Calculated properties

| Compound | Case | Method | Remark | Bader charge on Mo in the ground state [e] | q$_{Bader}$(Mo) with the core hole (hole charge included) [e] |
|---|---|---|---|---|---|
| clean Mo(110) | surface Mo atom (bonded to 10 Mo, and to Si of the adsorbate; 0.1 Å above the adsorbate-free surface's top heavy atom) beside intact adsorbed SiH3, areal coverage of 0.89 per square nanometer | r2SCAN on r2SCAN+rVV10 geometries | at best metastable, as a reacted form is lower | 0.08 | -0.39 |